| compound | space group | system | theory | E_strained − E_unstrained [meV/atom] | mean in-plane stress σ_∥ (positive = tensile) [GPa] |
|---|---|---|---|---|---|
| WHfO₅ | No. 6 | (100) in-plane biaxial strain of +1.5% | MACE-MPA-0 (machine-learned potential) | 6.055 | 5.101 |